- Be2SeS (P-4m2): AFQMC on cohesion (against r2SCAN) AFQMC correction to E_coh -0.02 eV per atom
- Al4TiO8 (C2/m): AFQMC on cohesion (against r2SCAN) AFQMC correction to E_coh -0.05 eV per atom